DFT results

According to r2SCAN, W2Zn9Ga3 (P-3m1) has a W 5d PDOS per atom integrated over occupied states of 5.9, a barycentre of the filled part of the W 5d band referenced to the Fermi energy of -2.55 eV, a Zn 3d PDOS per atom integrated over occupied states of 10, a barycentre of the filled part of the Zn 3d band referenced to the Fermi energy of -7.83 eV, a Ga 4s PDOS per atom integrated over occupied states of 1.2 and a barycentre of the filled part of the Ga 4s band referenced to the Fermi energy of -7.18 eV.